K₂CuAuCl₆ (P1̄, No. 2) was studied in HSE06, where its computed E_g equals 0.58 eV.

As measured, NiAsS (P213) has a density of 5.964 g/cm³ (gersdorffite, 299 K, X-ray diffraction). NiAsS (P213) was studied in r2SCAN, where its ρ equals 6.02 g cm⁻³, its ΔE vs. competing phases equals -20 meV/atom, its atomization energy per atom equals 3.87 eV/atom and its DOS(E_F) equals 0.58 per eV per atom.

CuAl₂PN₄ (Pnma, No. 62) was studied in r2SCAN, where its atomic volume equals 10.2 Å^3/atom.

Within r2SCAN, Ti3Ru4Sn4 (R-3m) is found to have a ρ of 8.17 g cm⁻³, an atomization energy per atom of 5.08 eV/atom and a DOS(E_F) of 0.67 per eV per atom.

Gd₃Al₂C₂N₂ (R3̄m, No. 166) was studied in r2SCAN, where its formation energy equals -1.03 eV/atom.

Pt5P2 (C2/c) was studied in PBE, where its bulk modulus equals 114 GPa.

When SrSn2Se4 (orthorhombic) is measured, the density is 5.245 g/cm³ (X-ray density). SrSn₂Se₄ (Cmc2₁, No. 36) was studied in PBE, where its ρ equals 5.38 g cm⁻³, its atomization energy per atom equals 3.45 eV/atom and its DOS(E_F) equals 0.08 per eV per atom.

Within r2SCAN, Rh₂BeAl (Cmmm, No. 65) is found to have a ρ of 8.43 g cm⁻³, a ΔE vs. competing phases of 9 meV/atom, an atomization energy per atom of 5.49 eV/atom and a DOS(E_F) of 0.23 per eV per atom.

Within r2SCAN+rVV10, Sr₃Sc₂O₅Cl₂ (I4/mmm, No. 139) is found to have a computed E_g of 4.62 eV.

Within PBE, ScTiBe4 (F-43m) is found to have a ρ of 2.98 g cm⁻³, a ΔE vs. competing phases of 87 meV/atom, an atomization energy per atom of 4.14 eV/atom and a DOS(E_F) of 0.89 per eV per atom.

Within PBE, thulium cobaltite (Pnma, No. 62) is found to have a formation energy of -2.33 eV/atom.

La₂CrN₄ (P2₁/m, No. 11) was studied in r2SCAN+rVV10, where its ρ equals 6.03 g cm⁻³, its ΔE vs. competing phases equals 73 meV/atom and its atomization energy per atom equals 5.83 eV/atom.